Simulation summary

With r2SCAN+rVV10, by a search for non-collinear orders, we obtain for Mn3Fe (Pmmm) a net moment with spins free to turn of 5.50 μB per formula unit. Calculations on Cu$_3$Nb$_2$O$_8$ (P-1) with r2SCAN, by a search for non-collinear orders yield a net moment with spins free to turn of 0.00 μB per formula unit. With r2SCAN, by a search for non-collinear orders, we obtain for hexagonal GdInO$_3$ a net moment with spins free to turn of 2.33 μB per formula unit. Calculations on LuNiO3 (Pnma) with r2SCAN, by a search for non-collinear orders yield a net moment with spins free to turn of 1.00 μB per formula unit.